L12 NbRh3, (001) single crystal, in-plane transport perpendicular to [100], fully diffuse surface scattering (p = 0)
functional: r2SCAN + a Boltzmann size-effect model
remark: not checked against measurements; its bulk resistivity comes from a calculation that missed its lab check
resistivity at 295 K for a film thickness of 5 nm: 17.7 uOhm cm
resistivity at 295 K for a film thickness of 10 nm: 13.2 uOhm cm
resistivity at 295 K for a film thickness of 20 nm: 10.8 uOhm cm